alpha-cristobalite SiO<sub>2</sub> (101) surface, single silanol coverage 4.9 /nm², reaction O-VO(OiPr)2* + H2O → O-VO(OH)(OiPr)* + iPrOH (co-reactant's ligand exchange; following O-H* + VO(OiPr)3 → O-VO(OiPr)2* + iPrOH; the grafted V is bonded to one O of the surface), slab model with a 1.63 nm² lateral cell | ωB97M-V//r²SCAN+rVV10 (remark: not checked against measurements; the reference surface relaxed to a lower form) | adsorption energy before reaction (negative if bound) -0.67 eV | reaction energy (from the separated reactants to the separated products) 0.32 eV | reaction energy (from the separated reactants to the separated products, at the best site found) 0.25 eV | reaction energy (from the separated reactants to the adsorbed products, before desorption) -0.49 eV | desorption energy of the gaseous product 0.82 eV
H-Ge(111) surface with each top Ge atom singly terminated, etch step (*Ge)GeHCl2 + H2O(g) → *GeH + GeHCl2(OH)(g) (H2O breaking the last Ge-Ge back bond), simulation box with 1.25 nm² in-plane area | r²SCAN+rVV10 (remark: not checked against measurements) | adsorption energy before reaction (negative if bound) -0.27 eV | reaction energy (from the separated reactants to the separated products) 0.45 eV | reaction energy (from the separated reactants to the adsorbed products, before desorption) 0.19 eV | desorption energy of the gaseous product 0.26 eV